We ran r2SCAN meta-GGA on the 20 O atoms (those within 4 Å of the defect) at an O vacancy with one H 4.0 Å away (charge -1; as H on metal; the missing O was bonded to 2 In and 2 Zn; the metals nearest to the vacant site are In at 1.3 Å, In at 1.7 Å, In at 2.8 Å, Zn at 3.8 Å and Ga at 3.8 Å) in amorphous In-Ga-Zn-O (In:Ga:Zn = 3:1:2) (remark: not checked against measurements; a learned potential made the glass; metals trap two of the electrons, and in HSE06 such forms are almost never as stable as charge +1; without the cell's charged background, about 0.2 eV higher per unit of positive charge) and found that its mean O 1s binding energy shift in the initial-state approximation, relative to the same atoms without the defect is -0.14 eV.
We ran r2SCAN meta-GGA on the 11 O atoms (those within 4 Å of the defect) at interstitial H (charge -1; as H on metal; nearest metals In at 1.9 Å, In at 2.3 Å, Ga at 3.0 Å, Ga at 3.1 Å and In at 3.2 Å) in a-InGaO (In:Ga = 2:1) (remark: not checked against measurements; a learned potential made the glass; usually not the lowest form at this charge; without the cell's charged background, about 0.2 eV higher per unit of positive charge) and found that its mean O 1s binding energy shift in the initial-state approximation, relative to the same atoms without the defect is -0.14 eV.
When the 12 non-hydroxyl O atoms (those within 4 Å of the defect) at interstitial H (charge -1; as a hydroxyl; nearest metals Zn at 2.3 Å, Ga at 2.4 Å, Ga at 2.5 Å, Ga at 2.7 Å and Ga at 2.8 Å) in a-GaZnO (Ga:Zn = 2:1) is calculated with r2SCAN meta-GGA (remark: not checked against measurements; a learned potential made the glass; metals trap two of the electrons; includes a lasting rearrangement of the glass; without the cell's charged background, about 0.2 eV higher per unit of positive charge), the mean O 1s binding energy shift in the initial-state approximation, relative to the same atoms without the defect is 0.09 eV.
When the 10 non-hydroxyl O atoms (those within 4 Å of the defect) at interstitial H (charge -1; as a hydroxyl; nearest metals Zn at 2.4 Å, Zn at 2.4 Å, Zn at 2.4 Å, Zn at 2.6 Å and Zn at 2.7 Å) in a-InZnO (In:Zn = 1:5) is calculated with r2SCAN meta-GGA (remark: not checked against measurements; a learned potential made the glass; metals trap two of the electrons, and in HSE06 such forms are almost never as stable as charge +1; includes a lasting rearrangement of the glass; without the cell's charged background, about 0.2 eV higher per unit of positive charge), the mean O 1s binding energy shift in the initial-state approximation, relative to the same atoms without the defect is 0.02 eV.
When the 12 O atoms (those within 4 Å of the defect) at an O vacancy (charge 0; the missing O was bonded to 3 Ga; nearest metals Ga at 2.2 Å, Ga at 2.3 Å, Ga at 2.3 Å, Zn at 2.8 Å and Ga at 3.1 Å) in amorphous In-Ga-Zn-O (In:Ga:Zn = 1:4:1) is calculated with r2SCAN meta-GGA (remark: not checked against measurements; a learned potential made the glass; includes a lasting rearrangement of the glass), the mean O 1s binding energy shift in the initial-state approximation, relative to the same atoms without the defect is -0.04 eV.
When the 12 O atoms (those within 4 Å of the defect) at an O vacancy (charge +2; the missing O was bonded to 4 Zn; nearest metals Zn at 2.2 Å, Zn at 2.5 Å, Zn at 2.6 Å, Ga at 3.3 Å and Ga at 3.6 Å) in amorphous In-Ga-Zn oxide (In:Ga:Zn = 1:1:2) is calculated with r2SCAN meta-GGA (remark: not checked against measurements; a learned potential made the glass; without the cell's charged background, about 0.2 eV higher per unit of positive charge), the mean O 1s binding energy shift in the initial-state approximation, relative to the same atoms without the defect is 0.04 eV.
When the 12 non-hydroxyl O atoms (those within 4 Å of the defect) at interstitial H (charge +1; as a hydroxyl; nearest metals Zn at 2.3 Å, Zn at 2.4 Å, In at 2.6 Å, In at 2.8 Å and In at 2.9 Å) in a-InZnO (In:Zn = 1:3) is calculated with r2SCAN meta-GGA (remark: not checked against measurements; a learned potential made the glass; without the cell's charged background, about 0.2 eV higher per unit of positive charge), the mean O 1s binding energy shift in the initial-state approximation, relative to the same atoms without the defect is 0.21 eV.
We ran r2SCAN meta-GGA on the 9 O atoms (those within 4 Å of the defect) at interstitial H (charge -1; as H on metal; nearest metals Zn at 1.7 Å, In at 2.0 Å, Zn at 2.5 Å, Zn at 3.2 Å and In at 3.3 Å) in amorphous In-Zn oxide (In:Zn = 5:1) (remark: not checked against measurements; a learned potential made the glass; usually not the lowest form at this charge; without the cell's charged background, about 0.2 eV higher per unit of positive charge) and found that its mean O 1s binding energy shift in the initial-state approximation, relative to the same atoms without the defect is -0.08 eV.
We ran r2SCAN meta-GGA on the 12 O atoms (those within 4 Å of the defect) at an O vacancy (charge +2; the missing O was bonded to 1 In and 2 Ga; nearest metals Ga at 1.7 Å, Ga at 1.8 Å, In at 2.1 Å, Ga at 2.9 Å and Ga at 3.2 Å) in a-InGaO (In:Ga = 1:1) (remark: not checked against measurements; a learned potential made the glass; includes a lasting rearrangement of the glass; without the cell's charged background, about 0.2 eV higher per unit of positive charge) and found that its mean O 1s binding energy shift in the initial-state approximation, relative to the same atoms without the defect is 0.15 eV.
We ran r2SCAN meta-GGA on the 13 non-hydroxyl O atoms (those within 4 Å of the defect) at interstitial H (charge +1; as a hydroxyl; nearest metals Ga at 2.4 Å, Zn at 2.4 Å, Zn at 2.5 Å, Zn at 2.9 Å and Zn at 3.0 Å) in amorphous Ga-Zn oxide (Ga:Zn = 1:2) (remark: not checked against measurements; a learned potential made the glass; includes a lasting rearrangement of the glass; without the cell's charged background, about 0.2 eV higher per unit of positive charge) and found that its mean O 1s binding energy shift in the initial-state approximation, relative to the same atoms without the defect is 0.14 eV.
When the 90 O atoms in a-InZnO (In:Zn = 1:1) (defect-free, quenched sample 6) is calculated with r2SCAN meta-GGA (remark: not checked against measurements; a learned potential made the glass), the initial-state ΔBE(O 1s), avg. of the 7 atoms bonded to 2 In + 1 Zn vs. avg. of all O is -0.10 eV, the initial-state ΔBE(O 1s), avg. of the 32 atoms bonded to 2 In + 2 Zn vs. avg. of all O is 0.02 eV, the initial-state ΔBE(O 1s), avg. of the 5 atoms bonded to 3 In vs. avg. of all O is -0.34 eV, the initial-state ΔBE(O 1s), avg. of the 16 atoms bonded to 3 In + 1 Zn vs. avg. of all O is 0.10 eV, the initial-state ΔBE(O 1s), avg. of the 3 atoms bonded to 3 In + 2 Zn vs. avg. of all O is -0.10 eV and the initial-state ΔBE(O 1s), avg. of the 7 atoms bonded to 4 In vs. avg. of all O is 0.05 eV.
We ran r2SCAN meta-GGA on the 14 O atoms (those within 4 Å of the defect) at interstitial H (charge -1; as H on metal; nearest metals Ga at 1.5 Å, Ga at 2.7 Å, Ga at 2.8 Å, Ga at 2.9 Å and Ga at 3.1 Å) in a-InGaO (In:Ga = 1:5) (remark: not checked against measurements; a learned potential made the glass; usually not the lowest form at this charge; without the cell's charged background, about 0.2 eV higher per unit of positive charge) and found that its mean O 1s binding energy shift in the initial-state approximation, relative to the same atoms without the defect is -0.14 eV.